Relaxed structures from a DFT study of the gas-phase ligand exchange GaHF2 + AlH3 → GaH2F + AlH2F

They can include metastable forms and fragments. Learned potentials proposed many of the starting structures.

The products' complex (1 Al, 2 F, 1 Ga and 4 H atoms, singlet), relaxed in ωB97X-D3(BJ):
8
pbc="F F F"
Ga -0.148 0.165 -1.396
F 0.654 -1.138 -0.06
F 1.342 0.71 1.943
H -1.362 -0.579 -2.009
Al 0.093 -0.157 1.291
H -1.016 -0.825 2.17
H -0.62 0.909 0.077
H 1.056 0.915 -2.015

The reactants' complex (1 Al, 2 F, 1 Ga and 4 H atoms, singlet), relaxed in ωB97X-D3(BJ):
8
pbc="F F F"
Ga -0.324 -1.142 0.111
F -1.818 -1.565 0.909
F 0.678 -2.428 -0.513
H -0.565 0.092 -1.051
Al 0.367 1.291 -0.127
H 0.59 -0.03 1.04
H 1.734 1.487 -0.871
H -0.661 2.295 0.501
